Computed values

3C-SiC:B (F-43m, 0.926% of Si sites, [B] = 4.5×10²⁰ cm⁻³), periodic array of neutral dopants, at the undoped r2SCAN lattice, no spin-orbit coupling; r2SCAN meta-GGA (remark: not checked against measurements); shift of the valence band maximum on doping, referenced to the host atomic cores: 0.069 eV; valence-band-edge spectral weight after doping: 94 %; boron character of the valence band edge: 1.0 %; CBM energy of the doped crystal relative to the pristine CBM, after alignment at the host cores: 0.038 eV; fraction of spectral weight preserved at the conduction band edge: 100 %; B-projected weight of the conduction-band edge: 0.1 %
a-InGaZnO₄ (cooling rate 270 K/ps), Ga atom (bonded to 4 O at 1.80 to 1.89 Å) (the higher in coupling of 2 such), defect-free, quenched sample 2; r2SCAN with semicore states (remark: such values missed their lab check; a learned potential made the glass); ⁷¹Ga QCC (C_Q): 20.7 MHz
gas-phase dissociative ionization e⁻ + CH2SiMe3 → CH3Si(CH2)CH3 + CH3⁺ + 2 e⁻, parent molecule: trimethylsilylmethyl radical; CCSD(T)//ωB97X-D3(BJ) (remark: not checked against measurements); 0 K thermochemical limit for the reaction: 12.07 eV
clean (110) facet of W, reaction Hf(NEtMe)4 → C12H31HfN4* + H* (by C-H scission; Hf(NEtMe)4 = tetrakis(ethylmethylamido)hafnium) at a full inhibitor layer of pyridine (bound by pyridine → C5H4N* + ½ H2; 4.7 per nm²), 1.48 nm² cell; optB88-vdW//r2SCAN+rVV10 (remark: not checked against measurements; the inhibitors move aside, over an unknown barrier); energy of the adsorbed products relative to the separated reactants: 0.55 eV
ionization of the monoanion [TeOF₃(OH)₂]⁻ to the dianion [TeO₂F₃(OH)]²⁻ and H⁺ in aqueous media; ωB97M-V/SMD//B3LYP-D4 with no outer waters and a literature proton hydration energy (remark: this method missed its lab check; the method's mean absolute error on like measurements is 4.1 log units); −log Ka at 25 °C: 8.1; standard Gibbs energy of reaction (ΔrG°) at 25 °C: 46.4 kJ mol⁻¹
alpha-quartz SiO2 (space group P3221), interstitial H next to interstitial H, charge -1, spin 1/2, about C2 symmetry; HSE06 hybrid DFT (remark: this charge is never the stable one); total spin-up minus spin-down population of the H atoms: 0.80 electrons; total spin-up minus spin-down population of the O atoms: 0.14 electrons; total spin-up minus spin-down population of the Si atoms: 0.06 electrons
periodic stack of TiO₂ and SnO₂ (001) layers sharing one rutile lattice, 7 and 1 cation planes in turn, stress-free, space group Pmna; GGA-PBEsol (remark: not checked against measurements); minimum Γ-point optical phonon wavenumber (48-atom cell, without LO/TO splitting): 38 1/cm; highest zone-centre optical phonon frequency in the 48-atom cell without LO-TO splitting: 788 1/cm
amorphous Al₂O₃ surface bearing 7.2 OH groups per nm², reaction OH* + triazole → C2H2N3* + H2O (triazole = 1,2,4-triazole), 1.11 nm² cell; rev-vdW-DF2//r2SCAN+rVV10 (remark: r2SCAN+rVV10 missed its lab check on barriers; a lower path may exist; includes a surface proton's move; one patch of a glass that a learned potential made; other bonds change too; the slab has a lower form); reaction barrier from the adsorbed state: 1.21 eV